Computed values

When K3PCl6 (space group Fm-3m) is calculated with MACE-MPA-0 (machine-learned potential), the compression modulus is 17 GPa.